First-principles data

| crystal | symmetry | theory | single-crystal elastic constant C44 [GPa] | νH | polycrystalline longitudinal elastic wave velocity vl [km/s] | polycrystalline transverse sound velocity [km/s] | Debye temperature (elastic) [K] |
|---|---|---|---|---|---|---|---|
| ordered ScIn0.8Ga0.2 | P4/mmm | PET-OMAD-S (machine-learned potential) | 57.87 | 0.274 | 4.502 | 2.512 | 302.5 |